Calculated properties

Crystal, Symmetry, Case, Method, Result
cesium potassium indium bromide (CsK₂InBr₄), I4/mmm, -, r²SCAN, effective mass of electrons 0.52 mₑ
C₅₄H₅₈Ge₂, P-1, -, r2SCAN+D3(BJ), effective mass of electrons 1.51 mₑ
manganese osmium silicide (MnOsSi₂), P2₁, at 12 GPa, PBEsol, largest Os–ligand distance in the first coordination shell 2.820 angstrom; change in cell volume -4.368 %
calcium technetium fluoride (CaTcF₆), R-3, -, PET-MAD-S 1.6 (machine-learned potential), mean atomic volume 18 Å^3/atom